rev-vdW-DF2 predicts that Pt(cyclo-CH2CH2CHCHCH2CHCHCH)(CH3)2 adsorbed on the Pt(111) surface (remark: an adsorbate's ring lies on the surface, and has nearly left its metal) has a shortest platinum-platinum bond from adsorbate to surface of 2.64 Å, a shortest C-Pt distance (adsorbate C, surface Pt) of 2.10 Å, a maximum Pt-C bond length within the adsorbate of 2.08 Å and a d_max(C-C) within the adsorbate of 1.54 Å.